Q: What does HSE06 at r2SCAN's lattice give for a substitutional P impurity at the Si site neighboring a substitutional Sc impurity at the Si site in 4H-silicon carbide (4H, q = 0, C1 defect symmetry)?
A: The mean distance from P to 2 C neighbours (for the defect's P) is 1.777 Å.

Task: estimate the r2SCAN on HSE06 geometries result for Ta on Hf's site next to interstitial N in monoclinic HfO2 [P21/c] (charge +1, spin 1/2, about C1 symmetry, nucleus: Hf with 6 O at 2.03 to 2.24 Å and 1 N at 2.20 Å, 2.2 Å from the atom with the most spin) (remark: hardly checked against measurements for such a metal; this charge is never the stable one; the isotropic part lacks core polarization).
Answer: isotropic ¹⁷⁷Hf hyperfine coupling a 4.86 MHz and axial ¹⁷⁷Hf hyperfine coupling b (A∥ = a + 2b) 1.28 MHz

Q: What does DFT-PBEsol give for the band of the O-H stretch of OH bonded to Si (one mode per cell) at the reacting site after the step O-H* + SiMe3(OMe) → O-SiMe2(OMe)* + CH4 on hydroxylated α-cristobalite SiO2(101) (single silanols, 4.9 OH/nm²) (cell area 1.6 nm²) (remark: not checked against measurements; the product may have lower forms)?
A: The infrared intensity (per cell, field normal to the surface) is 0.5 km/mol.

Task: estimate the harmonic transition-state theory on r2SCAN+rVV10//rev-vdW-DF2 result for CH3CH2I* → C2H5* + I* on Ru(0001) already carrying 9.8 × 10¹⁴ CO/cm² (surface cell area 1.02 nm²) (remark: the same calculation in rev-vdW-DF2 missed its lab check on clean surfaces' barriers; any barrier to entering the layer is left out).
Answer: log10 of the reaction probability per collision from the gas (300 °C, if the layer doesn't block it) 0.0